1. HfO<sub>2</sub> (Pca2<sub>1</sub>, orthorhombic), O<sub>i</sub> center, net spin 1 μB at charge +1 and 0 μB at charge 0: DFT (r2SCAN) (remark: one charge is never the lowest (negative U); from an extrapolated curve; such barriers missed their lab check, and real ones can be far lower) hole capture barrier E<sub>b</sub> (classical, CCD, initial charge state q = 0) 0.14 eV, Marcus activation energy for hole capture by the defect in charge state 0 0.16 eV
2. clean (100)-oriented TiN surface, surface Ti atom (bonded to 5 N, and to N of the adsorbate; level with the adsorbate-free surface's top heavy atom; one of 2 alike) beside the adsorbed product of the step SiH(NMe2)3 → SiH(NMe2)2* + NMe2*, coverage 0.86 per nm²: r2SCAN+rVV10 (remark: the program warned about the relaxation's electronic state; the product may have lower forms) shortest Ti–N bond length 2.12 Å, longest Ti–N bond length 2.13 Å, distance from surface Ti to the bonded N atom of the adsorbate 2.29 Å
3. amorphous Al<sub>2</sub>O<sub>3</sub> with a surface OH density of 7.2 nm⁻², surface O atom (bonded to 2 Al, and to Al of the adsorbate; 2.2 Å below the adsorbate-free surface's top heavy atom) beside the adsorbed product of the step O-H* + AlMe3 → O-AlMe2* + CH4, coverage 0.90 per nm²: r2SCAN on r2SCAN+rVV10 geometries (remark: one small patch, and a learned potential made the glass; the surface is metastable, as it has a lower form; the product may have lower forms) net Bader charge of the oxygen atom in the ground state -1.67 e, Bader charge on O in the core-hole state, including the charge of the hole -0.95 e
4. acetic acid adsorbed on bare 4H-SiC(11-20), coverage 0.93 per nm², reacted: split into C2H3O2 (on C and Si) and H (on C), 1 O-H bond opened: r2SCAN+rVV10 (remark: this method missed its lab check; other products may be lower) reactive chemisorption energy, gas-phase reference (negative = exothermic) -5.38 eV
5. an O vacancy with added 2 F near the interface of SiO2 on Si(001) (model 2), 5.2 Å into the amorphous SiO2 from interface 1: DFT (r2SCAN) (remark: one site in one model; shallow levels aren't counted) defect charge stable across the Si bandgap 0.00 e
6. the gas-phase dissociation BH2(NiPr2) → BH2 + NiPr2: PBE0-D3(BJ)//ωB97X-D3(BJ) (remark: not checked against measurements) energy required to break the bond at T = 0 K 5.43 eV
7. ZrSi<sub>2</sub> (Cmcm, orthorhombic), vacancy-assisted Bi migration, on Si's site, paired with a vacancy of Si, axes c < a < b: RPBE on r2SCAN geometries (remark: the same calculation in r2SCAN missed its lab check) extrinsic diffusion activation energy (fixed vacancy concentration) 0.55 eV
8. HfZrO<sub>4</sub> (Pc, monoclinic), Ga<sub>Hf</sub>-W<sub>Hf</sub> complex, polar orthorhombic phase, Hf and Zr in alternate (001) planes, charge -2, spin 3/2, about C1 symmetry, nucleus: O with 2 Zr at 2.11 to 2.23 Å, 1 W at 2.19 Å and 1 Hf at 2.26 Å, 2.19 Å from the atom with the most spin: hybrid DFT (HSE06) p-orbital spin population in the atom's PAW sphere 0.019 electrons
9. Cl substituting for Si at the coincidence interface of C54 TiSi<sub>2</sub>(001) with bcc Ta(110), most stable site, one solute atom per 1.18 nm², matched at 6:15 surface cells, rotated by 10.7°, Ta strained by 1.6% and 0.2%, with a the shortest axis and c the longest: DFT (r2SCAN) (remark: an idealized interface, with no sites tried inside the Ta) closest Cl-Ta separation at the solute atom 2.41 Å, closest Cl-Ti separation at the solute atom 2.55 Å, closest Cl-Si separation at the solute atom 2.92 Å, Bader partial charge of the Cl impurity atom -0.86 e, V<sub>Voronoi</sub> of the Cl solute 17.3 Å³
10. bare Rh(111), band of the antisymmetric B-F stretch of F bonded to B (one mode per cell) at the reacting site before the step F* + BF2* → BF3 (earlier: BF3 dissociates at its bond to F), 1.0 nm² cell: DFT (PBEsol) (remark: such values missed their lab check in r2SCAN+rVV10) harmonic frequency 1164 cm-1
11. formation of [PtI(H<sub>2</sub>O)<sub>3</sub>]⁺ from [Pt(H<sub>2</sub>O)<sub>4</sub>]²⁺ and I⁻ in water with loss of H<sub>2</sub>O: LC-ωPBE-D3(BJ)/SMD//B3LYP-D4 with no outer waters (remark: the same calculation in ωB97M-V/SMD missed its lab check; the method's mean absolute error on like measurements is 10.4 log units) log stability constant (log₁₀ K) at 25 °C 15.0
12. non-crystalline In-Zn oxide of metal composition In:Zn = 1:5, O atom (of a hydroxyl; neighbours Zn at 1.99 Å (which has 4 O), Zn at 2.04 Å (4 O), Zn at 2.16 Å (5 O); H at 1.024 Å; 1.02 Å from the defect) at interstitial H (charge +1; as a hydroxyl; nearest metals Zn at 2.2 Å, Zn at 2.4 Å, Zn at 2.5 Å, Zn at 2.6 Å and Zn at 3.0 Å), 1 eV broadening, energy scale calibrated to ZnO's measured peak: r2SCAN with a full core hole (remark: such values missed their lab check; a learned potential made the glass; includes a lasting rearrangement of the glass) onset energy of the oxygen K-edge NEXAFS spectrum at the 0.25 Mb level 533.17 eV, center of mass of the O K-edge XAS spectrum between 528 and 548 eV 539.57 eV, location of the 1st of 2 maxima in the O K-edge absorption cross-section 535.1 eV, position of the 2nd of 2 oxygen K-edge absorption peaks 539.8 eV